Calculated properties

Formula & Method & Remark & Result \\
\hline
amorphous HfO$_2$ covered by crystalline Ti$_3$Cd, with 4.5 O/nm² at the interface & r2SCAN & a learned potential made the glass & work function of the parted electrode 4.061 eV; unrelaxed work of separation 3.786 J/m² \\
Cu$_6$Sn$_5$ (001) (C2/c) deposited on SrPd$_2$ (100) (Fd-3m) & r2SCAN+rVV10 & - & work of separation 2.43 J/m²; shortest distance across 2.46 Å; contact potential 0.69 eV \\
LaScO3/PbZr0.5Sn0.5O3 on BaSnO3(001) & a dielectric-dependent hybrid+SOC & - & hole barrier from the first layer into the second -0.636 eV; computed first layer's gap 6.044 eV; computed second layer's gap 3.336 eV \\
IrO$_2$ (101) (P4$_2$/mnm) deposited on SrPd$_5$ (10-10) (P6/mmm) & r2SCAN+rVV10 & - & work of separation 2.51 J/m²; shortest distance across 2.29 Å; contact potential 2.40 eV \\
Ir (111) (Fm-3m) deposited on V$_3$Sn (111) (Pm-3n) & r2SCAN+rVV10 & - & work of separation 5.55 J/m²; shortest distance across 2.42 Å; contact potential 1.61 eV \\
junction between Pb$_{0.5}$Sr$_{0.5}$ZrO$_3$ and BaTi$_{0.5}$Sn$_{0.5}$O$_3$ grown on PbZrO$_3$(001) & a dielectric-dependent hybrid+SOC & this method failed a lab check: barrier for electrons & electron barrier from the first layer into the second -0.603 eV \\
largely disordered Zn3Nb on amorphous ZrO2 & r2SCAN & a learned potential made the glass & work function of the parted electrode 4.010 eV; unrelaxed work of separation 1.922 J/m² \\
ZrTe$_2$ (0001) (P-3m1) deposited on Bi$_2$Se$_3$ (0001) (R-3m) & r2SCAN+rVV10 & this method failed a lab check: work of separation & work of separation 0.30 J/m² \\
I-42d ZnSnP2(110) on P-4m2 AlInP2(100) [zincblende (110)] & r2SCAN+rVV10 with dielectric-dependent hybrid r2SCAN band edges & not checked against measurements & valence offset (film less substrate) 0.37 eV; conduction offset (film less substrate) -0.22 eV \\
platinum in cobalt at 900 K & r2SCAN & - & free energy of segregation to grain boundaries -0.499 eV; segregation energy at the deepest site -0.947 eV; volume added per dissolved atom 5.607 Å³ \\
NbSn$_2$/GaN (000-1) interface & r2SCAN with HSE06 band edges & this method failed its lab check & electron barrier 2.19 eV; hole barrier 0.96 eV \\
Pt$_3$Sn/6H-SiC (0001) interface & r2SCAN & - & interface energy -0.14 J/m² \\